First-principles data

brucite H<sub>2</sub>MgO<sub>2</sub>; r2SCAN+D3; ρ 2.48 g cm⁻³; formation energy with respect to competing phases -20 meV atom⁻¹ [observed: density 2.36 g/cm³ (brucite)]
CsHg4BrCl4 in C2/m; r2SCAN+rVV10; ρ 6.57 g cm⁻³; formation energy with respect to competing phases 23 meV atom⁻¹; cohesive energy E<sub>c</sub> 2.03 eV per atom
AsMg<sub>3</sub>Sb in P6<sub>3</sub>mc, no. 186; r2SCAN+rVV10; ρ 3.40 g cm⁻³; formation energy with respect to competing phases 18 meV atom⁻¹; cohesive energy E<sub>c</sub> 2.88 eV per atom
spinel FeO<sub>4</sub>V<sub>2</sub>; DFT-r2SCAN; ρ 5.01 g cm⁻³; formation energy with respect to competing phases 1 meV atom⁻¹ [observed: density 4.89 g/cm³ (spinel, X-ray density)]